Computed values

At the DFT-r2SCAN level, Fe₂Ni₆Au [C2/m, monoclinic] shows a Ni–Ni nearest-neighbor distance of 2.41 Å, a shortest Fe–Ni distance of 2.43 Å and a shortest Ni–Au distance of 2.57 Å. According to r²SCAN+U, CuMg3O4 [Cmmm] has a shortest Cu–O distance of 1.98 Å and a shortest Mg–O distance of 2.05 Å. According to DFT-r2SCAN, Zr2In3 [P4/m] has an In–In nearest-neighbor distance of 2.99 Å and a shortest Zr–In distance of 2.99 Å. According to r²SCAN+rVV10, KTl₂RhBr₆ [P2₁/c, monoclinic] has a shortest Rh–Br distance of 2.49 Å, a shortest K–Br distance of 3.16 Å and a shortest Tl–Br distance of 3.24 Å. At the r²SCAN+rVV10 level, Li3GdI2Br4 [C2] shows a shortest Li–Br distance of 2.66 Å, a shortest Gd–Br distance of 2.84 Å and a shortest Li–I distance of 2.94 Å. At the DFT-r2SCAN level, YMgPt₂Zn₂ [P3̄m1, trigonal] shows a shortest Pt–Zn distance of 2.52 Å, a shortest Mg–Zn distance of 2.83 Å and a shortest Y–Pt distance of 3.11 Å. At the DFT-r2SCAN level, Gd₂CoSi₂ [C2/m, monoclinic] shows a shortest Co–Si distance of 2.35 Å and a shortest Gd–Si distance of 2.91 Å. At the r²SCAN+rVV10 level, Sb₄Se₃ [R3̄m, rhombohedral] shows a shortest Sb–Se distance of 2.82 Å and a Sb–Sb nearest-neighbor distance of 2.86 Å. According to DFT-r2SCAN, CsK₂CoH₆ [R3̄, rhombohedral] has a shortest Co–H distance of 1.55 Å, a shortest K–H distance of 2.66 Å and a shortest Cs–H distance of 2.86 Å. At the DFT-r2SCAN level, Fe₃Al₂B₂ [Cmmm, orthorhombic] shows a B–B nearest-neighbor distance of 1.75 Å, a shortest Fe–B distance of 2.12 Å, a shortest Al–B distance of 2.32 Å and a shortest Fe–Al distance of 2.50 Å. At the r²SCAN+rVV10 level, Rb₄HgBi₂ [R3̄m, rhombohedral] shows a shortest Hg–Bi distance of 2.74 Å and a shortest Rb–Bi distance of 3.68 Å. According to DFT-r2SCAN, RhGeF₆ [P1̄, triclinic] has a shortest Ge–F distance of 1.76 Å and a shortest Rh–F distance of 2.05 Å. At the DFT-r2SCAN level, AgAu₅Bi [P4/mmm, tetragonal] shows a shortest Ag–Au distance of 2.86 Å, an Au–Au nearest-neighbor distance of 2.86 Å and a shortest Au–Bi distance of 3.01 Å. At the DFT-r2SCAN level, LiFe₆Ge₅ [R3̄m, rhombohedral] shows a Fe–Fe nearest-neighbor distance of 2.48 Å, a shortest Fe–Ge distance of 2.48 Å, a Ge–Ge nearest-neighbor distance of 2.55 Å and a shortest Li–Ge distance of 2.58 Å. According to r²SCAN+rVV10, BaSrMnTe₃ [Pnma, orthorhombic] has a shortest Mn–Te distance of 2.71 Å, a shortest Sr–Te distance of 3.28 Å and a shortest Ba–Te distance of 3.50 Å. At the r²SCAN+rVV10 level, CsPaBr₆ [R3̄m, rhombohedral] shows a shortest Pa–Br distance of 2.70 Å and a shortest Cs–Br distance of 4.15 Å. According to DFT-r2SCAN, Ta6NbFe5 [Immm] has a shortest Ta–Fe distance of 2.62 Å and a shortest Ta–Nb distance of 2.72 Å. According to DFT-r2SCAN, Zr₃PSe₃ [P2₁/m, monoclinic] has a shortest Zr–P distance of 2.55 Å and a shortest Zr–Se distance of 2.66 Å. At the DFT-r2SCAN level, Cr3CoIr4 [I4/mmm] shows a shortest Co–Ir distance of 2.61 Å and a shortest Cr–Ir distance of 2.61 Å. At the DFT-r2SCAN level, RbIn(SeO₄)₂ [R3̄, rhombohedral] shows a shortest Se–O distance of 1.62 Å, a shortest In–O distance of 2.15 Å and a shortest Rb–O distance of 3.05 Å. According to r²SCAN+U+rVV10, RbCuPuBr₆ [C2/c, monoclinic] has a shortest Cu–Br distance of 2.48 Å, a shortest Pu–Br distance of 2.78 Å and a shortest Rb–Br distance of 3.35 Å. At the DFT-r2SCAN level, SrAlCmO4 [I4mm] shows a shortest Al–O distance of 1.87 Å, a nearest-neighbour distance d(Cm–O) of 2.39 Å and a shortest Sr–O distance of 2.41 Å. According to DFT-r2SCAN, Mg₆Sn₂N [Fm3̄m, cubic] has a shortest Mg–N distance of 2.14 Å and a shortest Mg–Sn distance of 3.12 Å. According to DFT-r2SCAN, CsBaInF6 [Imma] has a shortest In–F distance of 2.05 Å, a shortest Ba–F distance of 2.52 Å and a shortest Cs–F distance of 3.03 Å. According to DFT-r2SCAN, BaAuSn₄ [Cmcm, orthorhombic] has a shortest Au–Sn distance of 2.81 Å, a Sn–Sn nearest-neighbor distance of 3.19 Å and a shortest Ba–Sn distance of 3.53 Å. At the DFT-r2SCAN level, Ca₅Al₂ [R3̄m, rhombohedral] shows a shortest Ca–Al distance of 3.18 Å and a Ca–Ca nearest-neighbor distance of 3.49 Å. According to DFT-r2SCAN, ZrMnGa5 [P4/mmm] has a shortest Mn–Ga distance of 2.47 Å, a Ga–Ga nearest-neighbor distance of 2.69 Å and a shortest Zr–Ga distance of 2.92 Å. According to DFT-r2SCAN, V₂MoRu [Fm3̄m, cubic] has a shortest V–Mo distance of 2.61 Å and a shortest V–Ru distance of 2.61 Å. At the DFT-r2SCAN level, Pd₇SnAs₂Te₂ [I4/mmm, tetragonal] shows a shortest Pd–As distance of 2.42 Å, a shortest Pd–Te distance of 2.69 Å and a shortest Pd–Sn distance of 2.80 Å. According to r²SCAN+U, YCu₃O₄ [Pm3̄n, cubic] has a shortest Cu–O distance of 1.98 Å and a shortest Y–O distance of 2.43 Å. At the r²SCAN+rVV10 level, C₈H₁₆Cl₃N₄S₂Sb [P1̄, triclinic] shows a shortest N–H distance of 1.02 Å, a shortest H–C distance of 1.09 Å, a shortest N–C distance of 1.31 Å, a shortest C–S distance of 1.75 Å, a shortest H–Cl distance of 2.19 Å and a shortest Sb–S distance of 2.51 Å. At the r²SCAN+U level, K₃WF₇ [Cm, monoclinic] shows a shortest W–F distance of 2.01 Å and a shortest K–F distance of 2.52 Å.